Compound	Symmetry	Case	Theory	Enthalpy of solution of Cr [eV]	ΔH_sol(Cr) at saturation [eV]	Volume change per Cr solute atom [Å³]
MnFe6Co5	Cmmm	dilute Cr solute	r2SCAN	0.16	0.16	0.3
dihafnium nitride	P42/mnm	isolated Cr impurity	r2SCAN	1.90	1.90	-5.4